First-principles data

According to HISS, Pb$_{2}$CdSTe$_{2}$ [P$\bar{3}$m1] has a calculated largest eigenvalue gap in the neighborhood of the Fermi level of 0.896 eV and a calculated gap between the highest occupied and lowest unoccupied levels of 0.896 eV. At the HSE06 hybrid DFT level, a neutral tungsten-on-molybdenum antisite defect (site 1 of 2) in a sheet of W$_{3}$Mo$_{2}$S$_{10}$ (periodic cell with 30 atoms) shows an E$_{vac}$ − E$_{CBM}$ of 3.91 eV. According to r2SCAN+rVV10+SOC, the (001) Rb$_{2}$CaBr$_{4}$ surface [C2/m] (8.1 Å thick film) (remark: doubtful: it includes the strain energy of another functional's geometry) has a surface energy σ of 0.23 J/m². According to HSEsol, BaPdAg$_{2}$In$_{4}$ [R$\bar{3}$m] has a calculated electronic band gap of 0.00 eV. At the r2SCAN meta-GGA level, a platinum dopant on an iridium site in CaIr$_{2}$Ge$_{2}$ [I4/mmm] (substituted fraction x = 1/10) shows a lattice parameter a of 4.151 Å, a c of 10.42 Å, an average distance from the dopant site to its 4 nearest neighbors of 2.502 Å and a per-atom volume change ΔV/V$_{0}$ of 0.180 %. According to DFT (PBEsol), the (101) surface of Rb2TeAt6 [I4/m] (13.5 Å film) has a surface energy σ of 0.07 J/m². At the HSE06 hybrid DFT level, Fe substituting for Si in high-pressure clinoenstatite (MgSiO3) [C2/c] (8.33% Fe) shows a calculated largest eigenvalue gap in the neighborhood of the Fermi level of 2.364 eV, a calculated gap between the highest occupied and lowest unoccupied levels of 2.364 eV, a total spin magnetic moment of the cell of 4 μB and a largest on-site spin moment of 3.199 μB. When undoped MgSiO3 (enstatite, Pbca) is measured, the band gap is 8.8 eV (300 K, normal-incidence specular reflectance). According to PBEsol+DMFT, the (110) Nb$_{3}$SiN surface [Cmcm] (6.3 Å thick film) has a largest persistent d-electron local moment in the paramagnet of 0.143 μB, a largest instantaneous d-shell moment m$_{inst}$ of 1.719 μB and a quasiparticle mass enhancement 1/Z of 1.102.